Simulation summary

rev-vdW-DF2 gives Ir(acac)(CO)2 adsorbed on Si-terminated IrSi(011) (axes b < a < c) precovered with 6.4 Cl per nm² (1.57 nm² cell, acac: acetylacetonate) (remark: the surface itself rearranges; the layer rearranges into a higher form than its reference, and a lower one may exist) a shortest bond from adsorbate Ir to surface Si of 2.36 Å, a shortest bond from adsorbate Ir to surface Ir of 2.72 Å, a shortest bond from adsorbate O to surface Si of 1.67 Å, a shortest bond from adsorbate C to surface Ir of 2.01 Å, a longest C-C bond length within the adsorbate of 1.50 Å and a longest C-O bond length within the adsorbate of 1.32 Å.